Calculated properties

HSE06 hybrid DFT run on Ba4Ti2O7(O2) (Pmma) finished: calculated direct gap Eg^dir = 3.57 eV